tetragonal Zn4HfY3 [#123]; r2SCAN; 11 component of the elastic stiffness tensor in Voigt notation 107 GPa; 12 component of the elastic stiffness tensor in Voigt notation 59.6 GPa; 13 component of the elastic stiffness tensor in Voigt notation 60.0 GPa; 33 component of the elastic stiffness tensor in Voigt notation 114 GPa; 44 component of the elastic stiffness tensor in Voigt notation 58.2 GPa; 66 component of the elastic stiffness tensor in Voigt notation 57.4 GPa
monoclinic Au4PdSc [#12]; r2SCAN; 46 component of the elastic stiffness tensor in Voigt notation -15.4 GPa
InRh4Te8 [F-43m]; r2SCAN+rVV10; 11 component of the elastic stiffness tensor in Voigt notation 68.2 GPa; 12 component of the elastic stiffness tensor in Voigt notation 48.0 GPa; 44 component of the elastic stiffness tensor in Voigt notation 11.0 GPa
Sr2LaSbO6 [P21/c]; r2SCAN; 46 component of the elastic stiffness tensor in Voigt notation 8.7 GPa
monoclinic Nb2ZrTe6 [#12]; r2SCAN+rVV10; 11 component of the elastic stiffness tensor in Voigt notation 45.1 GPa; 12 component of the elastic stiffness tensor in Voigt notation 16.2 GPa; 13 component of the elastic stiffness tensor in Voigt notation 19.4 GPa; 22 component of the elastic stiffness tensor in Voigt notation 81.6 GPa; 23 component of the elastic stiffness tensor in Voigt notation 11.4 GPa; 33 component of the elastic stiffness tensor in Voigt notation 84.6 GPa
monoclinic Pd4TiZrHfAs4 [#6]; r2SCAN; 44 component of the elastic stiffness tensor in Voigt notation 55.1 GPa; 55 component of the elastic stiffness tensor in Voigt notation 51.4 GPa; 66 component of the elastic stiffness tensor in Voigt notation 69.5 GPa; 15 component of the elastic stiffness tensor in Voigt notation -1.5 GPa; 25 component of the elastic stiffness tensor in Voigt notation 3.4 GPa; 35 component of the elastic stiffness tensor in Voigt notation 5.1 GPa
monoclinic Ir2Tm5 [#15]; r2SCAN; 44 component of the elastic stiffness tensor in Voigt notation 39.5 GPa; 55 component of the elastic stiffness tensor in Voigt notation 38.5 GPa; 66 component of the elastic stiffness tensor in Voigt notation 18.5 GPa; 15 component of the elastic stiffness tensor in Voigt notation 2.0 GPa; 25 component of the elastic stiffness tensor in Voigt notation -3.9 GPa; 35 component of the elastic stiffness tensor in Voigt notation 0.0 GPa
CuAlP2Se6 [R3]; r2SCAN+rVV10; 11 component of the elastic stiffness tensor in Voigt notation 116 GPa; 12 component of the elastic stiffness tensor in Voigt notation 32.7 GPa; 13 component of the elastic stiffness tensor in Voigt notation 4.0 GPa; 33 component of the elastic stiffness tensor in Voigt notation 32.1 GPa; 44 component of the elastic stiffness tensor in Voigt notation 7.9 GPa; 14 component of the elastic stiffness tensor in Voigt notation -0.8 GPa
orthorhombic RuWB [#62]; r2SCAN; 44 component of the elastic stiffness tensor in Voigt notation 199 GPa; 55 component of the elastic stiffness tensor in Voigt notation 127 GPa; 66 component of the elastic stiffness tensor in Voigt notation 227 GPa
C6H6Li2O6 [C2/m]; r2SCAN+rVV10; 46 component of the elastic stiffness tensor in Voigt notation -1.6 GPa
orthorhombic AlLa3Si2 [#62]; r2SCAN; 44 component of the elastic stiffness tensor in Voigt notation 39.5 GPa; 55 component of the elastic stiffness tensor in Voigt notation 31.5 GPa; 66 component of the elastic stiffness tensor in Voigt notation 43.1 GPa
tetragonal IrMo3V4 [#123]; r2SCAN; 11 component of the elastic stiffness tensor in Voigt notation 394 GPa; 12 component of the elastic stiffness tensor in Voigt notation 216 GPa; 13 component of the elastic stiffness tensor in Voigt notation 155 GPa; 33 component of the elastic stiffness tensor in Voigt notation 454 GPa; 44 component of the elastic stiffness tensor in Voigt notation 84.1 GPa; 66 component of the elastic stiffness tensor in Voigt notation 146 GPa